Calculated properties

r²SCAN+rVV10 predicts that a (100)-oriented surface of orthorhombic Pt2GeSi (#51) (7.3 Å thick) has a work function of 5.07 eV.
PBEsol predicts that the (100) surface of SrPdAuSi2 (I-4m2) (8.7 Å film) has a work function of 3.99 eV.
r2SCAN gives a (100)-oriented surface of tetragonal La2ScGe2 (#127) (7.5 Å thick) a work function of 2.45 eV.
When RuO2 (P42/mnm) is measured, the work function is 4.9 eV. SCAN+rVV10 predicts that the (110) surface of RuO2 (P42/mnm) (15.8 Å film) has a work function of 5.55 eV.
r²SCAN+SOC predicts that a (100)-oriented surface of tetragonal LaAu2Ag2 (#139) (10.0 Å thick) has a work function of 3.54 eV.
EV93 predicts that a (110) film of Sr2CaMg3 (thickness: approx. 9 Å, indexing: ordered cell, substitution: Y for outermost Ca) has a work function of 2.80 eV.
WC predicts that a (111)-oriented surface of cubic RhPt3 (#221) (9.0 Å thick) has a work function of 5.69 eV.
optB86b-vdW gives a neutral Ti-site vacancy in a sheet of Hf2TiSe6 (periodic cell with 36 atoms) a work function of 6.18 eV.